Simulation summary

| Compound | System | Functional | Remark | Result |
|---|---|---|---|---|
| In-Ga-Zn oxide (amorphous, 10:1:1 metal atomic ratio) | In atom (bonded to 5 O at 2.09 to 2.17 Å), no defects, quench #6 | r²SCAN | such values missed their lab check, which had only other elements; a learned potential made the glass | ¹¹⁵In quadrupolar coupling constant C_Q -166 MHz; electric field gradient asymmetry parameter 0.84 |
| amorphous In-Zn oxide (In:Zn = 5:1) | In atom (bonded to 6 O at 2.07 to 2.43 Å), defect-free, quenched sample 4 | r²SCAN | such values missed their lab check, which had only other elements; a learned potential made the glass | ¹¹⁵In quadrupolar coupling constant C_Q 183 MHz; electric field gradient asymmetry parameter 0.63 |
| a-InGaO (In:Ga = 2:1) | In atom (bonded to 6 O; 3.78 Å from the defect) at an O vacancy holding one H (charge -1; as H on metal; the missing O was bonded to 1 In and 2 Ga; nearest metals Ga at 1.7 Å, Ga at 1.9 Å, In at 1.9 Å, In at 3.2 Å and In at 3.3 Å) | HSE06 on r²SCAN geometries | such values missed their lab check, which had only other elements; a learned potential made the glass; it may ionize in a larger cell; metals trap two of the electrons, and in HSE06 such forms are almost never as stable as charge +1 | ¹¹⁵In quadrupolar coupling constant C_Q -232 MHz |
| amorphous In-Zn oxide (In:Zn = 2:1) | In atom (bonded to 6 O; 3.32 Å from the defect) at interstitial H (charge -1; as H on metal; nearest metals Zn at 1.6 Å, Zn at 1.8 Å, Zn at 2.9 Å, In at 2.9 Å and In at 3.1 Å) | LAK on r²SCAN geometries | such values missed their lab check, which had only other elements; a learned potential made the glass; usually not the lowest form at this charge | ¹¹⁵In quadrupolar coupling constant C_Q -184 MHz |